Cu1 Rh2 Si1 (P4/mmm, tetragonal) by r²SCAN → σ<sub>abs</sub>/V for a small spherical nanoparticle in water at λ = 400–700 nm 15 μm²/μm³, σ<sub>abs</sub>/V for a small spherical nanoparticle in water at λ = 700–1350 nm 6.0 μm²/μm³
Ga1 Nb6 Sn1 (Amm2, orthorhombic) by r²SCAN → σ<sub>abs</sub>/V for a small spherical nanoparticle in water at λ = 400–700 nm 11 μm²/μm³, σ<sub>abs</sub>/V for a small spherical nanoparticle in water at λ = 700–1350 nm 3.6 μm²/μm³
In3 Nb3 Rh2 (P-62m, hexagonal) by r²SCAN → σ<sub>abs</sub>/V for a small spherical nanoparticle in water at λ = 400–700 nm 12 μm²/μm³, σ<sub>abs</sub>/V for a small spherical nanoparticle in water at λ = 700–1350 nm 3.7 μm²/μm³
MgTiIr4Zn2 (P4/mmm) by r²SCAN → σ<sub>abs</sub>/V for a small spherical nanoparticle in water at λ = 400–700 nm 11 μm²/μm³, σ<sub>abs</sub>/V for a small spherical nanoparticle in water at λ = 700–1350 nm 6.6 μm²/μm³
Ir2 Nb3 Ti3 (R32, rhombohedral) by r²SCAN → σ<sub>abs</sub>/V for a small spherical nanoparticle in water at λ = 400–700 nm 11 μm²/μm³, σ<sub>abs</sub>/V for a small spherical nanoparticle in water at λ = 700–1350 nm 3.1 μm²/μm³
Al1 Ca1 Zn1 (R-3m, rhombohedral) by r²SCAN → σ<sub>abs</sub>/V for a small spherical nanoparticle in water at λ = 400–700 nm 21 μm²/μm³, σ<sub>abs</sub>/V for a small spherical nanoparticle in water at λ = 700–1350 nm 3.5 μm²/μm³
Ba1 In5 Pt1 (P4/mmm, tetragonal) by r²SCAN → σ<sub>abs</sub>/V for a small spherical nanoparticle in water at λ = 400–700 nm 17 μm²/μm³, σ<sub>abs</sub>/V for a small spherical nanoparticle in water at λ = 700–1350 nm 3.5 μm²/μm³
Y3Mg3RhPdCu (P-6) by r²SCAN → σ<sub>abs</sub>/V for a small spherical nanoparticle in water at λ = 400–700 nm 20 μm²/μm³, σ<sub>abs</sub>/V for a small spherical nanoparticle in water at λ = 700–1350 nm 5.3 μm²/μm³